With PET-OMat-S (machine-learned potential), we obtain for ordered NbAs0.5P0.5 (space group Cm) (-2% uniaxial strain along [001]) a total energy per atom referenced to zero strain of 4.121 meV atom⁻¹ and a uniaxial stress (+ tensile, − compressive) of -3.882 GPa.